Simulation summary

Formula, Symmetry, Functional, Elastic stiffness constant C44 [GPa], Elastic stiffness constant C55 [GPa], Elastic stiffness constant C66 [GPa]
BiCrNbO₆, "Cmm2, orthorhombic", r2SCAN+U, 58.0, 97.5, 34.1